{"compound": "Zn3TeS2", "space_group": "I2_12_12_1, orthorhombic", "method": "DFT-r2SCAN", "computed direct band gap [eV]": 1.575}